First-principles data

Calculations on a neutral O vacancy in Pr2PdO4 in Cmce with DFT-r2SCAN (remark: 4f moments left out) yield a change of the net moment by a vacancy of 0.00 μB.
Calculations on ReHg8As7P8 in P1 with DFT-HSE06 yield a calculated least direct gap of 0.14 eV.
Calculations on BaGaN in C2/m with DFT-HSE06 yield a volume of 23.8 Å³ per atom.
Calculations on AgCuCdSnSe4 in I-4 with r2SCAN+rVV10 yield a density of 5.78 g/cm³, an energy above competing phases of 24 meV/atom, a cohesive energy of 3.26 eV/atom and a states at Fermi level of 0.00 per eV per atom.
Calculations on Ba5In in C2/m with r2SCAN+rVV10 yield a density of 4.02 g/cm³, an energy above competing phases of 34 meV/atom, a cohesive energy of 2.50 eV/atom and a states at Fermi level of 0.89 per eV per atom.
Calculations on α-Rb2Te in Pnma with DFT-HSE06 yield a calculated band gap of 2.51 eV. In experiments on Rb2Te (phase not stated), the band gap is 3.3 eV.
Calculations on Sr2CuN2 in I4/mmm with optB86b-vdW (remark: the magnetic order is undecided) yield a largest atomic moment of 0.15 μB, a magnetisation of 0.00 T, a size of the spin polarisation at Fermi level of 0.00 % and a lead of parallel spins over the best other order of -4 meV per magnetic atom.
With DFT-HSE06, we obtain for rhombohedral K2Sn2O3 in R-3m a calculated band gap of 1.78 eV.
With r2SCAN+rVV10, we obtain for ordered GeSe0.2S0.8 in C2/m a density of 4.76 g/cm³, an energy above competing phases of 119 meV/atom and a cohesive energy of 3.70 eV/atom.
Calculations on Ag4Cd3Sn2Se9 in P1 (no spin) with r2SCAN+rVV10 yield an energy of formation of -0.39 eV per atom.
Calculations on La5RuSn2(010) in Pbam with r2SCAN+rVV10 yield a surface energy of 1.02 J/m².
Calculations on VO2(M1) with r2SCAN+U (remark: the magnetic order is undecided) yield a largest atomic moment of 0.82 μB, a magnetisation of 0.39 T and a lead of parallel spins over the best other order of 0.4 meV per magnetic atom.
Calculations on sulvanite-type Cu3VTe4 with r2SCAN+rVV10 yield a bulk modulus of 37 GPa.
With HSE06 with spin-orbit coupling where it matters, at 300 K, we obtain for Ti4As2O11 in C2/c a density-of-states mass of the electrons in HSE06 of 2.82 mₑ.
Calculations on Ge3As2Se6 in R-3m with r2SCAN+rVV10 yield an energy of formation of -0.13 eV per atom.
Calculations on a neutral O vacancy (Vac_O) in tetragonal scheelite BiVO4 in I41/a with DFT-r2SCAN yield a change of the net moment by a vacancy of 2 μB.
With r2SCAN+rVV10, we obtain for GdSbBr6(101) in C2 a surface energy of 0.21 J/m².
Calculations on NiBi3(100) in Im-3 (no spin) with r2SCAN+rVV10 yield a surface energy of 0.65 J/m².
With DFT-r2SCAN, we obtain for Mg5NbRh6(01-11) in P-3m1 a surface energy of 2.06 J/m².
Calculations on Na2CuIn2 in R-3m with DFT-r2SCAN yield an energy of formation of -0.06 eV per atom.
With DFT-r2SCAN, we obtain for Ti3AlC(100) in Pm-3m (remark: on the TiAl side of (100), next to Ti) a barrier to splitting adsorbed H2 in r2SCAN of 0.25 eV and a transition-state energy for splitting H2 in r2SCAN of -0.17 eV.
Calculations on ZrSnTe4(010) in Cmc21 with band alignment in G0W0 (on r2SCAN's bands) yield an ionisation energy by G0W0 of 5.09 eV and an electron affinity by G0W0 at the most stable face of 4.42 eV.
With r2SCAN+rVV10, we obtain for Bi4GeS7(001) in C2/m (against: CdTe) a semilocal ionisation energy of 5.09 eV and a semilocal electron affinity of 4.26 eV.
Calculations on La3SiBr3 in I4132 with DFT-r2SCAN yield a shear modulus of 18 GPa and a Young's modulus of 45 GPa.